{"formula": "perovskite BaZrO3 with 1 Na for Ba and 1 F for O in 8 formula units", "case": "lowest arrangement found, stress-free, space group Amm2", "xc": "r²SCAN+rVV10", "remark": "not checked against measurements", "largest displacement of O from its ideal site [Å]": 0.24, "largest displacement of F from its ideal site [Å]": 0.20}
{"formula": "perovskite CaTiO3 with 2 Gd for Ca and 1 Ca vacancy in 8 formula units", "case": "lowest arrangement found, stress-free, space group Pm", "xc": "r²SCAN+rVV10", "remark": "not checked against measurements", "largest displacement of O from its ideal site [Å]": 0.51}